First-principles data

1. (101)-oriented α-cristobalite SiO2 with a single-silanol surface concentration of 4.9 × 10¹⁴ cm⁻², C atom (in C2H6InO3; bonded to 3 H and In) of the adsorbed product of the step O-InMe2* + O3 → O-InMe(OOOMe)* (earlier: InMe3 binds at O-H and loses Me as CH4), at a coverage of 0.61/nm²: r²SCAN+rVV10 (remark: the product may have lower forms) C-H bond distance 1.09 angstrom, C-In bond distance 2.12 angstrom, height above the topmost non-hydrogen atom of the adsorbate-free surface 2.4 angstrom